First-principles data

(110) Ca3Co3Fe2O12 surface (space group Ia-3d, no. 230) | r2SCAN+U | surface energy: 1.08 J/m2
(0001) NO2 surface (space group R-3, no. 148) | r2SCAN+rVV10 | surface energy: 0.10 J/m2